Calculated properties

A neutral hydrogen interstitial defect in cobalt zirconium silicide (Co₆ZrSi₄) in P6̄m2 (33-atom cell, from the pure elements) was studied in HSE06 (remark: doubtful: it includes the strain energy of another functional's geometry), where its formation energy equals 0.6 eV.
Sn₃Ge₃Se₄Te₂ in Cm was studied in HSE06 (remark: doubtful: it includes the strain energy of another functional's geometry), where its formation energy equals -0.2 eV/atom.
Within PBEsol, intermetallic Mo₂Ru₅ in R3̄m is found to have a lowest optical phonon at the zone centre (negative if imaginary) of 61.72 cm⁻¹.
Within HSE06, a (112̄0)-oriented surface of intermetallic SrMgPd₄Sn₂ in R3̄m (4.5 Å film) (remark: doubtful) is found to have a density of states within about 0.2 eV of the Fermi level of 0.368 states/eV per atom.
A neutral Al interstitial in ScAl4N5 in I-4m2 (50-atom cell, from the pure elements) was studied in optPBE-vdW (remark: doubtful: it includes the strain energy of another functional's geometry), where its formation energy equals 5.7 eV.
Within LDA, USiS in P4/nmm is found to have a magnetic moment of 0.5 μB/atom.
Within LDA, a neutral silver-on-zinc antisite defect in intermetallic Ag₉Zn₂Al in P4/mmm (24-atom cell, from the pure elements) (remark: doubtful: it includes the strain energy of another functional's geometry) is found to have a formation energy of 0.0 eV.
A film with its surfaces parallel to the (110) planes of intermetallic HfAuCuIn (about 9 Å thick) was studied in HSE06, where its computed band gap equals 0.0 eV.
Within HSE06, a neutral rhodium vacancy defect (site 2 of 2) in intermetallic ScZrRh₆ in P4/mmm (32-atom cell) is found to have a density of states within about 0.4 eV of the Fermi level of 0.643 states/eV per atom.
Within PBEsol, HfTi₃Ni₄Ga₂Bi₂ in C2 is found to have a volume of 17 Å³/atom.
Within HSEsol, a (110)-oriented surface of tungsten molybdenum silicide (WMoSi₂) in P4mm (11.2 Å film) is found to have a computed band gap of 0.0 eV.
intermetallic YAu₄ in C2/m was studied in rMS-RPBEl, where its density of states within about 0.2 eV of the Fermi level equals 0.268 states/eV per atom.